First-principles data

- W at an Cu site in a-Cu₅₀Zr₅₀, arithmetic mean over sites: PBEsol on r2SCAN geometries (remark: the same calculation in r2SCAN missed its lab check; a learned potential made the glass; some hops differ from the host atom's; only 1 site gave a value; sites were chosen for an easy hop of the host's atom) vacancy-hop activation energy relative to Cu self-diffusion (migration barrier difference minus binding energy) -0.44 eV